Computed values

reaction of TaF$_5$(g) with 5 AlI$_3$(g) to give Ta(s), 5 AlFI$_2$(g) and 5/2 I2(g) / ωB97M-V with measured sublimation enthalpies (remark: this method missed its lab check) / enthalpy change of the reaction at 298 K: 3.70 eV